Simulation summary

## In5AlAsNSb4 (Pm, No. 6)
r²SCAN+D3(BJ) results
remark: doubtful: it includes the strain energy of another functional's geometry
energy of formation: -0.11 eV per atom